Ge1 P4 Pd2 Si5 (No. 1) by DFT-r2SCAN => calculated density 4.359 g/cc, average nearest-neighbor distance 2.303 Å, unit-cell parameter a 4.887 Å, unit cell dimension b 5.575 Å, length of lattice vector c 8.119 Å, average bond length from Si to its 4 closest atoms 2.352 Å
O8 Sn1 Ti1 Zr2 (No. 51) by DFT-r2SCAN => directionally averaged hole effective mass (harmonic mean) 2.114 m_e
Be1 Hg4 S2 Se3 (No. 44) by MS-PBEl => computed energy gap 0.00 eV
Pd5AuCu4 (Amm2) by DFT-PBEsol => density of states N(E) averaged over approximately E_F ± 0.4 eV 0.891 states/eV per atom, G_Hill 52.98 GPa, E_Hill 145.2 GPa, Γ-point frequency of the computational cell's topmost phonon branch 236.4 1/cm, Poisson's ratio from the Hill-averaged bulk and shear moduli 0.371, aggregate compressional wave velocity V_P 4.625 km/s
Fe5 Ni4 (No. 139) by MS1 => density of states N(E) averaged over approximately E_F ± 0.4 eV 0.688 states/eV per atom, DOS spin polarization near E_F -55.84 %, largest on-site spin moment 2.905 μB
(100) Mn1 Ta2 W1 surface (No. 51), 8.9 Å thick by BEEF-vdW => computed energy gap 0.00 eV
Sn2GeS2Se4 (C2/m), Bi substituting for Sn, 1 in 6 by rVV10 (remark: doubtful) => total spin moment per cell 0.329 μB, largest on-site spin moment 0.042 μB
(110) Mg2 N2 Zn1 surface (No. 139), 11.1 Å thick by DFT (LDA) (remark: doubtful: the cell isn't fully relaxed) => IP 4.46 eV
(010) Ag3 Li1 O6 Ru2 surface (No. 12), 4.4 Å thick by BEEF-vdW => net spin moment 0.16 μB/atom
Ge4 Si3 Sn5 (No. 156), Bi_Si (next to 3 Ge and 1 Sn), 1 out of 9 by vdW-DF2 (remark: doubtful: it includes the strain energy of another functional's geometry) => ΔE_sub -0.02 eV
As1 Rh1 Ti1 (No. 157), Mn_Ti, 1 out of 9 by r2SCAN+rVV10 => density of states N(E) averaged over approximately E_F ± 0.4 eV 0.685 states/eV per atom, DOS spin polarization near E_F 3.08 %, total spin moment per cell 3.399 μB, largest on-site spin moment 4.077 μB
Ru3RhCo3 (R3m) by DFT-PBEsol => lowest Γ-point phonon frequency excluding acoustic modes (imaginary reported as negative) 71.49 1/cm